Simulation summary

Within r2SCAN+rVV10, Bi2Mn2O3S2 [I4/mmm] is found to have a largest atomic moment of 3.77 μB, a magnetisation of 0.00 T and a lead of parallel spins over the best other order of -246 meV per magnetic atom.
Within r²SCAN, ThScFe2C2 [P-4m2] is found to have a largest atomic moment of 1.96 μB, a magnetisation of 0.00 T, a size of the spin polarisation at Fermi level of 0.00 % and a lead of parallel spins over the best other order of -186.1 meV per magnetic atom.